DFT results

formula  symmetry  case  theory  remark  result
unsupported (110) slab of rutile SnO2 (space group P42/mnm) containing 4 cation layers  -  ε_∥ = -2% (biaxial), no surface passivation  r²SCAN+rVV10  not checked against measurements; the k-mesh can miss a band edge  energy from the valence band maximum to the vacuum level (average of both surfaces) 8.04 eV; EA (average of both surfaces) 6.39 eV; calculated band gap (counting any surface states) 1.65 eV
vitreous Si4O5N2  -  one triplet O2 molecule, at one cell's bottleneck, in a ring of 6 Si, 1 N and 5 O atoms, centred 2.01 Å from the nearest atom of the undisturbed glass, closest contact O to O 2.48 Å, at the transition state  r²SCAN+rVV10  a learned potential made the glass; the search can miss sites where the gas takes an electron or reacts  Bader charge q_mol of the molecule -0.06 e; molecular spin population as a fraction of that of the isolated molecule 0.97; molecular bond length 1.228 Å; largest shift in position of a host atom 0.45 Å; deformation energy of the glass 0.49 eV
a Si vacancy near the interface of pseudomorphic Si0.75Ge0.25 on Si(001)  -  0.7 Å into the Si0.75Ge0.25 from interface 1, at a site bonded to 1 Ge + 3 Si  hybrid DFT (HSE06)  one site in one model; this method missed its lab check; includes rebonding  vertical transition level relative to the valence band maximum of Si0.75Ge0.25, q = -1 → -2 0.98 eV; structural relaxation energy after vertical charging, q = -1 to q = -2 0.29 eV; vertical transition level relative to the valence band maximum of Si0.75Ge0.25, q = -2 → -1 0.42 eV; structural relaxation energy after vertical charging, q = -2 to q = -1 0.27 eV; 1D configuration coordinate offset ΔQ, charge states -1/-2 7.1 amu^½ Å
IGZO  P2/m, monoclinic  oxygen–zinc divacancy (VO–VZn), Ga and Zn ordered in rows, charge +1, spin 1/2, on the O site with 2 Ga and 2 Zn at a mean 1.99 Å, about C1 symmetry, nucleus: Ga with 4 O at 1.84 to 1.96 Å, 3.84 Å from the atom with the most spin  r²SCAN on HSE06 geometries  -  spin density integrated over the atom's Voronoi cell -0.002 electrons
Si replacing Ga, with added H, close to the interface of the a-SiO2/a-InGaZnO4 heterostructure, model no. 2  -  4.2 Å into the a-InGaZnO4 from interface 1  hybrid DFT (HSE06)  one site in one model; not checked against measurements  E_bind (> 0 if bound) relative to interstitial H 5.0 Å into amorphous InGaZnO4, E_F at VBM (a-InGaZnO4) -0.16 eV; H dissociation energy to interstitial H 5.0 Å into a-InGaZnO4, E_F at mid-gap of a-InGaZnO4 -0.16 eV; E_b (positive if bound) vs. interstitial H 5.0 Å into amorphous InGaZnO4, E_F at the conduction band minimum of amorphous InGaZnO4 -0.16 eV
the aqueous cleavage of the Ge-Si bond of Ge(SiH3)(OH)2-SiH3 (a cluster model of SiGe) by HF with H3O⁺  -  3 further explicit waters, etchant at 1 mol/L, its parts already together, associative path  ωB97M-V/C-PCM//B3LYP-D4  this method missed its lab check; in ωB97M-V/SMD it lies below a neighboring minimum, so is no barrier from that side  G_rel of transition state 2 (H transfer and Ge–Si bond rupture, 25 °C, zero at the isolated reactants) 173.7 kJ mol⁻¹; free energy of the third transition state (2 hydrogen transfers) relative to the isolated reactants at 25 °C 171.5 kJ mol⁻¹
gaseous Zr(MeCp)Me  -  name: methyl(methylcyclopentadienyl)zirconium  ωB97M-V//ωB97X-D3(BJ)  a ground state's spin is unsure  energy change on structural relaxation of the anion after vertical electron attachment -0.04 eV
Hf(N(CH3)2)4(NH) adsorbed on Hf/N-terminated HfN(100)  -  -  rev-vdW-DF2  this method missed its lab check; the program warned about an electronic state  formation energy relative to Hf(s), CH4(g), NH3(g) and H2(g) 0.63 eV